Simulation summary

Crystal & Symmetry & Theory & Remark & Mixing energy relative to LaCN2Br and LaCN2I in the P21/m structure [meV atom⁻¹] \\
\hline
La2C2N4IBr & #6 & HSE06 hybrid DFT & doubtful: it includes the strain energy of another functional's geometry & 5.759 \\